DFT results

- half-Heusler ScAuSn: DFT-LDA computed direct band gap 1.322 eV